First-principles data

Cu2PdTe2Se (C2/m, monoclinic) by r²SCAN => shortest Cu–Se distance 2.40 angstrom, shortest Cu–Te distance 2.53 angstrom, shortest Pd–Se distance 2.53 angstrom
Rh2FeIn (Fm-3m, cubic) by r²SCAN => shortest Rh–Fe distance 2.69 angstrom, shortest Rh–In distance 2.69 angstrom
BaAu2Ga3 (C2/m) by r²SCAN => nearest-neighbour spacing d(Ga–Ga) 2.58 angstrom, shortest Au–Ga distance 2.60 angstrom, shortest Ba–Ga distance 3.37 angstrom
(H5O2)2(SeO4) (P-42_1c, tetragonal) by r2SCAN+rVV10 => shortest H–O distance 0.99 angstrom, shortest Se–O distance 1.65 angstrom
WNi6Pt2 (P-1, triclinic) by r²SCAN => nearest-neighbour spacing d(Ni–Ni) 2.45 angstrom, shortest W–Ni distance 2.47 angstrom, shortest Ni–Pt distance 2.54 angstrom
Zn2NiWO6 (P2_1/c, monoclinic) by r2SCAN+U => shortest W–O distance 1.90 angstrom, shortest Zn–O distance 1.99 angstrom, shortest Ni–O distance 2.00 angstrom
Ti8NiRh3 (P4/mmm, tetragonal) by r²SCAN => shortest Ti–Ni distance 2.62 angstrom, shortest Ti–Rh distance 2.67 angstrom
Cs3Ca2PaO6 (C2/m) by r²SCAN => shortest Pa–O distance 2.21 angstrom, shortest Ca–O distance 2.44 angstrom, shortest Cs–O distance 3.02 angstrom
Cs2HgPo (Fm-3m, cubic) by r2SCAN+rVV10 => shortest Cs–Hg distance 3.89 angstrom, shortest Cs–Po distance 3.89 angstrom
Ba2Zn3Si4 (C2/m) by r²SCAN => nearest-neighbour spacing d(Si–Si) 2.37 angstrom, shortest Zn–Si distance 2.54 angstrom, shortest Ba–Si distance 3.22 angstrom
KTlHgSnTe4 (I222, orthorhombic) by r2SCAN+rVV10 => shortest Sn–Te distance 2.78 angstrom, shortest Hg–Te distance 2.89 angstrom, shortest Tl–Te distance 3.56 angstrom, shortest K–Te distance 3.59 angstrom
Y3Au2Zn3 (Cmcm) by r²SCAN => nearest-neighbour spacing d(Zn–Zn) 2.52 angstrom, shortest Au–Zn distance 2.60 angstrom, shortest Y–Zn distance 2.96 angstrom, shortest Y–Au distance 3.06 angstrom
Zr2Mo3Ge4 (P21/c) by r²SCAN => shortest Mo–Ge distance 2.52 angstrom, shortest Zr–Ge distance 2.76 angstrom
ordered K0.5Na1.5AuSb (Pm, monoclinic) by r2SCAN+rVV10 => shortest Au–Sb distance 2.66 angstrom, shortest Na–Sb distance 3.14 angstrom, nearest-neighbour spacing d(Na–Na) 3.35 angstrom, shortest K–Sb distance 3.39 angstrom
CeEuN2 (R-3m, rhombohedral) by r²SCAN => shortest Ce–N distance 2.46 angstrom, shortest Eu–N distance 2.63 angstrom
LaBi3S6 (P2_1/m, monoclinic) by r2SCAN+rVV10 => shortest Bi–S distance 2.66 angstrom, shortest La–S distance 2.93 angstrom